With HSE06 hybrid DFT, we obtain for polar orthorhombic (Pca21) HfO2 with Ba on 6.25% of the cation sites and Ta on 12.5% of the cation sites (fully relaxed Hf26Ta4Ba2O64 supercell, one special quasi-random structure) (remark: not checked against measurements) a calculated band gap Eg (counting any defect levels) of 4.63 eV. Calculations on N replacing O adjacent to N replacing O in hafnium dioxide [#29] (charge -1, spin 1/2, on the O site with 3 Hf at a mean 2.10 Å and the O site with 4 Hf at a mean 2.18 Å, about C1 symmetry, nucleus: O with 4 Hf at 2.12 to 2.26 Å, 2.8 Å from the atom with the most spin) with r2SCAN on HSE06 geometries (remark: this charge is never the stable one; the electron may be partly the host's own; in a test radical the isotropic part was over 25% off the all-electron value) yield an isotropic ¹⁷O hyperfine constant A_iso of -9.92 MHz and an A_dip(¹⁷O) (A∥ = A_iso + 2A_dip) of -4.57 MHz. With r2SCAN+rVV10, we obtain for the ligand transfer O* + TiF4 → O-TiF3* + F*, which hands F to a top Mg atom (originally bonded to 5 O) on bare MgO(100) (1.41 nm² cell) (remark: the saddle may be that of another motion) a fluorine-magnesium distance in the transition-state geometry, for the bond that forms of 1.97 Å, a titanium-oxygen distance in the transition-state geometry, for the bond that forms of 1.75 Å, an interatomic Ti-F distance in the activated complex (bond cleaved by the reaction) of 3.72 Å and a lower bound on the imaginary frequency of the first-order saddle point of 42 1/cm. With B3LYP-D4/C-PCM, we obtain for the second transition state in the aqueous cleavage of the Si-As bond of SiH2(OH)-AsH2 (a cluster model of arsenic-doped silicon) by OH⁻ with N(CH3)4⁺ (3 further explicit waters, etchant at 1 mol/L, its parts already together, associative path; at this point: Si-As breaks) a Si–As_LG distance (LG: leaving group) of 3.066 Å and an imaginary frequency magnitude of 66 1/cm. With HSE06 hybrid DFT, we obtain for C replacing O adjacent to a Ga interstitial in β-gallia (most stable geometry for each charge state) (remark: not checked against measurements) a minimum principal component of the elastic dipole tensor, charge state +1, Fermi level at the valence band maximum (positive for expansion) of 17.9 eV, a second-largest principal value of the elastic dipole tensor Pij at q = +1 with the Fermi level at the valence band edge (positive sign for expansion) of 24.1 eV and a largest principal value of the elastic dipole tensor in charge state +1 with the Fermi level at the VBM (positive for lattice expansion) of 28.6 eV. With r2SCAN meta-GGA, we obtain for a Zn atom (bonded to 4 O; 2.56 Å from the defect) at interstitial H (charge +1; as a hydroxyl; nearest metals In at 2.4 Å, Zn at 2.6 Å, In at 2.6 Å, In at 2.9 Å and Ga at 3.0 Å) in amorphous In-Ga-Zn-O (In:Ga:Zn = 3:1:1) (remark: not checked against measurements; a learned potential made the glass; without the cell's charged background, about 0.2 eV higher per unit of positive charge; with the core hole its sign may differ) an initial-state ΔBE(Zn 1s) vs. the Zn mean in the defect-free film of 0.13 eV and a defect-induced initial-state shift in the Zn 1s binding energy of the same atom of 0.06 eV. With binary-encounter-Bethe (BEB) theory on Hartree-Fock orbitals with an ωB97M-V threshold, we obtain for gaseous Ni(C2H4)(CO) (name: carbonyl(ethylene)nickel) (remark: not checked against measurements; its ionization threshold is unsure) an electron-impact TICS at 8 eV of 0.0758 Å², an electron-impact TICS at 10 eV of 0.409 Å², an electron-impact TICS at 12 eV of 0.813 Å² and an electron-impact TICS at 15 eV of 1.65 Å². Calculations on gaseous B(NHMe)3 (name: tris(methylamino)borane) with binary-encounter-Bethe (BEB) theory on G0W0 levels//ωB97X-D3(BJ) (remark: this method missed its lab check) yield a maximum total electron-impact ionization cross section of 19.2 Å². Calculations on Al on Zr's site next to a vacancy of O in HfZrO4 [Pc] (polar orthorhombic phase, Hf and Zr in alternate (001) planes, charge 0, spin 1/2, on the O site with 2 Hf and 2 Zr at a mean 2.19 Å, about C1 symmetry, nucleus: Zr with 6 O at 2.04 to 2.24 Å, with the most spin) with DD-PBE0 on HSE06 geometries (remark: hardly checked against measurements for such a metal; the orbital term is left out, and may be large; the isotropic part lacks core polarization) yield a Zr-91 spin-dipolar hyperfine constant A_dip (A∥ = A_iso + 2A_dip) of -13.5 MHz. Calculations on an O vacancy near the interface of SiO2 on Si(001) (0.0 Å into the Si from interface 1, total charge 0, reaction: among the atoms of Si-Si + HCl, a step that breaks Si-Si and Cl-H and forms Si-H, Si-H and Si-Cl) with r2SCAN+rVV10 (remark: one path at one site in one model; a more direct path may be much lower; not checked against measurements) yield a forward barrier height of 1.12 eV and an ETS − EFS of 0.55 eV. With rev-vdW-DF2, we obtain for atomic N adsorbed on Mo(110) precovered with 1.7 PhEt per nm² (1.75 nm² cell, PhEt: ethylbenzene) (remark: the search may have missed a lower arrangement of the layer) a d_min(N–Mo), adsorbate N to surface Mo of 1.97 Å. With PBEsol on HSE06 geometries, we obtain for C replacing O adjacent to Cl replacing O in α-aluminium oxide [#167] (charge 0, spin 1/2, about C1 symmetry, nucleus: Al with 5 O at 1.78 to 2.03 Å and 1 Cl at 2.28 Å, 4.86 Å from the atom with the most spin) (remark: the isotropic part lacks core polarization) a ²⁷Al Fermi contact coupling A_iso of 26.3 MHz and a b(²⁷Al) = (A∥ − A_iso)/2 of 2.37 MHz.